{"formula": "TaCoPd6", "sg": "P-6m2, No. 187", "xc": "HSEsol", "maximum site-projected spin moment [μB]": 2.411}
{"formula": "TiVO3", "sg": "R3c, No. 161", "xc": "DFT-LDA", "remark": "not the ground state", "maximum site-projected spin moment [μB]": 1.621}
{"formula": "CuPtF6", "sg": "P-1", "xc": "r2SCAN meta-GGA", "maximum site-projected spin moment [μB]": 0.782}
{"formula": "BiVF6", "sg": "R-3, No. 148", "xc": "TASK", "maximum site-projected spin moment [μB]": 1.967}
{"formula": "CrSeBr", "sg": "C2/m", "case": "spins parallel", "xc": "r²SCAN+rVV10", "maximum site-projected spin moment [μB]": 2.951}
{"formula": "UHf2O6", "sg": "C2/m", "xc": "PBEsol+U", "maximum site-projected spin moment [μB]": 2.031}
{"formula": "Li2MnCl4", "sg": "I-42m, No. 121", "case": "parallel spins", "xc": "HSE06 hybrid DFT", "maximum site-projected spin moment [μB]": 4.508}
{"formula": "MnRe2O8", "sg": "P-3m1, No. 164", "xc": "PBEsol+SOC", "remark": "not the ground state", "maximum site-projected spin moment [μB]": 4.350, "maximum absolute site-resolved orbital moment m_orb [μB]": 0.017}